| Compound | Space group | Case | Functional | Single-atom (Einstein) wavenumber (stiffest axis, with all other atoms held) [cm-1] | Single-atom (Einstein) wavenumber (middle axis, with all other atoms held) [cm-1] | Single-atom (Einstein) wavenumber (softest axis, with all other atoms held) [cm-1] |
|---|---|---|---|---|---|---|
| 3C-SiC | F-43m | interstitial H, 3C polytype, charge +1, Cs symmetry, atom: the defect's H, with 1 C and 1 Si as neighbours | r2SCAN meta-GGA | 2641 | 947 | 487 |
| alpha-quartz SiO2 | P3221 | B on Si's site next to F on O's site, charge 0, C1 symmetry, atom: the defect's B, with 3 O as neighbours | r2SCAN meta-GGA | 1128 | 1107 | 571 |